Calculated properties

aluminum antimonide (F-43m, no. 216) by DD-RSH-CAM with spin-orbit coupling => computed excess of the least direct gap over the band gap by DD-RSH-CAM 0.53 eV
Cu3 S3 Tb1(0001) (R-3, no. 148) by r2SCAN meta-GGA (remark: 4f levels left out) => ionization potential 4.42 eV
indium(101) (I4/mmm, no. 139) by r2SCAN meta-GGA => surface energy 0.35 J/m2 [experimental value: In (I4/mmm): mean surface energy 0.63 J/m² (generally measured just below melting point)]
Mg2 N3 Nb1 (C2/m, no. 12) by HSE06 hybrid DFT => computed band gap 1.78 eV
ScNi2Si2 (I4/mmm), (112) surface, no spin by r2SCAN meta-GGA => work function 4.61 eV
Cu9 Ge4 Sr1 (I4/mcm, no. 140) by r2SCAN meta-GGA => ratio of the second-greatest to the greatest of the three principal plasma energies 1, share of sunlight that a flat surface absorbs 37 %, transmittance of daylight through a film 10 nm thick 19 %, plasmonic quality −ε1/ε2 at 633 nm 0.27, reflectance at 633 nm 65 %, contrast of the reflectance between polarisations at 633 nm 8 points
Mg3 Ni1 O4 (Pm-3m, no. 221) by Boltzmann equation in r²SCAN+U (remark: without scattering by spins) => ratio of the best direction's lattice thermal conductivity to the worst's at 300 K by the Boltzmann equation in r2SCAN+U 1.00
Cu1 In2 P1 S2 (I-4m2, no. 119) by Boltzmann equation in the hybrid HSE06 => share of the lattice thermal conductivity that is tunnelling between modes at 300 K by the Boltzmann equation in HSE06 1.13 %, ratio of the best direction's lattice thermal conductivity to the worst's at 300 K by the Boltzmann equation in HSE06 1.22, lattice thermal conductivity in its worst direction at 300 K by the Boltzmann equation in HSE06 7.30 W/(m K), mean width of the phonons, as a share of their frequency, at 300 K by the Boltzmann equation in HSE06 2.32 %, mean lattice thermal conductivity in HSE06 at 300 K 8.39 W/(m K)